We ran optB86b-vdW on r2SCAN geometries on Ag solute in IrO$_{2}$ in P4$_{2}$/mnm (chemical-potential range limited by precipitation of the pure elements or by vacancies forming spontaneously, without other compounds as competing phases) (remark: not checked against measurements; this route is in doubt) and found that its activation energy for interstitial diffusion at equilibrium under Ir-rich conditions, referenced to the most stable site is 3.02 eV and its activation energy for interstitial diffusion at equilibrium under O-rich conditions, referenced to the most stable site is 5.85 eV.

When dissolved Ir in Ta4N5 in I4/m (rich limits set by the pure elements or spontaneous vacancies, ignoring other compounds) is calculated with RPBE on r2SCAN geometries (remark: not checked against measurements), the activation energy for interstitial diffusion at equilibrium under Ta-rich conditions, referenced to the most stable site is 6.60 eV and the activation energy for interstitial diffusion at equilibrium under N-rich conditions, referenced to the most stable site is 5.18 eV.

When Ni solute in MoP in P$\bar{6}$m2 (chemical-potential range limited by precipitation of the pure elements or by vacancies forming spontaneously, without other compounds as competing phases) is calculated with r²SCAN (remark: not checked against measurements), the activation energy for interstitial diffusion at equilibrium under Mo-rich conditions, referenced to the most stable site is 2.90 eV and the activation energy for interstitial diffusion at equilibrium under P-rich conditions, referenced to the most stable site is 3.93 eV.

When Fe solute in Mo$_{2}$C in Pbcn (chemical-potential range limited by precipitation of the pure elements or by vacancies forming spontaneously, without other compounds as competing phases) is calculated with optB86b-vdW on r2SCAN geometries (remark: not checked against measurements), the activation energy for interstitial diffusion at equilibrium under Mo-rich conditions, referenced to the most stable site is 3.44 eV and the activation energy for interstitial diffusion at equilibrium under C-rich conditions, referenced to the most stable site is 3.72 eV.